Simulation summary

- KSmF4 in #62, (102) surface plane, top layer F, then KF: DFT-r2SCAN surface energy γ 0.57 J/m2
- Dy2Co(SO4)2(TeO3)2 in #2, (010) surface plane, top layer O, then O and OTe: r2SCAN+U (remark: 4f moments left out) local moment on the cobalt atoms nearest the surface 2.61 μB
- CaPdSi in P21/c, (001) surface, ending in Pd over Ca: DFT-r2SCAN directionally averaged tensile surface stress 1.5 N/m
- MgGeSb2 in #122, antimony vacancy (VSb): r2SCAN+rVV10 with HSE06 band edges unpaired electron count at charge -1 0.00, unpaired electron count at charge -2 1
- alpha-Al2O3, carbon-oxygen pair (C_Al–O_i): DFT-HSE06 (remark: C_Al–O_i(-7) is lower with its parts further apart; the host may rearrange around C_Al–O_i(-7); some electrons of C_Al–O_i(-7) may be the host's own; C_Al–O_i(-7) may not be converged; the host may rearrange around C_Al(-3)) binding energy of the complex for C_Al[−3] + O_i[−2] + 2 e⁻ ⇌ (C_Al-O_i)[−7] (isolated defects minus complex) 0.73 eV
- SrMgCoF6 in #163, (10-12) surface plane, top layer 2 F, then 2 F and MgCo: r2SCAN+U occupied surface-state level above the bulk VBM 0.25 eV, directionally averaged tensile surface stress 0.7 N/m
- Sc2TiRh5B2 in #127, neutral boron vacancy (VB), μ_B at the B-rich limit: DFT-r2SCAN formation energy 0.91 eV
- LiTbSe2 in #166, antisite lithium on the terbium sublattice (LiTb): r2SCAN with HSE06 band edges (remark: further charges may be stable; 4f levels left out) (−2/0) level relative to the valence band maximum 0.41 eV, (−2/0) level's depth below the conduction band minimum 1.90 eV
- BaHgSe2 in Pmc21, Hg on Se's site, site 2a at 0 0.23 0.62: r2SCAN+rVV10 with HSE06 band edges (0/+2) level relative to the valence band maximum 1.10 eV, (0/+2) level's depth below the conduction band minimum 0.47 eV, (−2/0) level relative to the valence band maximum 1.43 eV, (−2/0) level's depth below the conduction band minimum 0.13 eV
- ZnSnP14 in #62, phosphorus vacancy (VP), Wyckoff position 8d at (0.14, 0.05, 0.12): r2SCAN with HSE06 band edges (remark: further charges may be stable) (−1/+1) level relative to the valence band maximum 1.01 eV, (−1/+1) level's depth below the conduction band minimum 0.88 eV
- InSiS3 in #12, fluorine-for-sulfur substitution (FS), Wyckoff position 4i (0.31, 0, 0.11): DFT-HSE06 (remark: further charges may be stable) (−1/+1) level relative to the valence band maximum 1.88 eV, (−1/+1) level's depth below the conduction band minimum 0.41 eV
- Bi4Ge0.5Sn0.5Te7 in #164, random alloy: r2SCAN+rVV10 E_form -0.25 eV/atom